Calculations on the Mg-Ru-Ir-Zn compound Mg2RuIrZn2 (Pm, No. 6) with r2SCAN meta-GGA yield a volume of 14.7 Å³/atom.
Calculations on the (100) surface of AuAg5Zn6 (C2/m) (6.8 Å film) with GGA-PBEsol (remark: doubtful: the k-mesh, or the interpolation on it, may be too coarse) yield a density of states within about 0.2 eV of the Fermi level of 0.392 states/eV per atom.
With HSE06 hybrid DFT, we obtain for the Zr-Ni-Au compound Zr8Ni3Au (C222, No. 21) a density of states within about 0.4 eV of the Fermi level of 0.827 states/eV per atom.
Calculations on the Co-Ni compound Co3Ni (Pm-3m, No. 221) with LDA+SOC yield a magnetic moment of 1.34 μB/atom.
Calculations on the (101) surface of FeCo5 (P4/mmm) (14.3 Å film) with HSE06 hybrid DFT yield a largest spin moment on one atom of 3.258 μB.
Calculations on a (100) surface slab of Sr-Mg-Pt-Ga compound SrMg2PtGa (about 9 Å thick, with Al for the outermost Ga) with r2SCAN meta-GGA yield a density of states within about 0.2 eV of the Fermi level of 0.523 states/eV per atom.
Calculations on Ge5S2Se2Te (R3m, No. 160) with r2SCAN+SOC (remark: doubtful: the gap is so narrow that the bands may be inverted) yield an electron effective mass of 0.27 m_e.
Calculations on a neutral Cu-on-B antisite (site 2 of 4) in Li6CuB4O10 (P1) (42-atom cell, from the pure elements) with r2SCAN meta-GGA (remark: doubtful: it includes the strain energy of another functional's geometry) yield a formation energy of 6.46 eV.
Calculations on the (11-20) surface of Sr-Mg-Zn compound Sr2MgZn (R3m, No. 160) (4.7 Å film) with v2-sregTM yield a density of states within about 0.2 eV of the Fermi level of 1.086 states/eV per atom.
Calculations on In(Sn) in Ag-Cu-Sn compound AgCu4Sn (F-43m, No. 216) (1 in 4) with r2SCAN meta-GGA yield a lattice constant a of 6.978 Å, a mean distance from the doped site to its 16 nearest neighbours of 2.920 Å and a change in volume per atom of 0.048 %.
Calculations on the Y-Ag-Bi compound YAg9Bi2 (C2/m, No. 12) with GGA-PBEsol yield a density of states within about 0.4 eV of the Fermi level of 0.446 states/eV per atom.
With SevenNet-0 (machine-learned potential), we obtain for plutonium oxyfluoride (PuOF) (P4/nmm, No. 129) a volume of 15.1 Å³/atom.